First-principles data

detailed balance with unit sticking on optB88-vdW//rev-vdW-DF2 gives (EtCp)Al(CH$_{3}$CH(CH$_{2}$)CH$_{3}$)2 on Al/Ru-terminated RuAl(110) (remark: the same calculation in rev-vdW-DF2 missed its lab check on binding energies; an adsorbate's ring lies on the surface, and has nearly left its metal; some starts fell apart, so it may be short-lived) a log10(k$_{des}$/s⁻¹) at 200 °C of -15.3, a log10(k$_{des}$/s⁻¹) at 300 °C of -8.8 and a log10(k$_{des}$/s⁻¹) at 400 °C of -4.3. detailed balance with unit sticking on optB88-vdW//rev-vdW-DF2 predicts that Al(hfac)I2 adsorbed on Al/Cu-terminated η2-CuAl(001) (axes b < c < a) (hfac: hexafluoroacetylacetonate) (remark: the same calculation in rev-vdW-DF2 missed its lab check on binding energies) has a log10(k$_{des}$/s⁻¹) at 200 °C of -14.8, a log10(k$_{des}$/s⁻¹) at 300 °C of -8.9 and a log10(k$_{des}$/s⁻¹) at 400 °C of -4.7.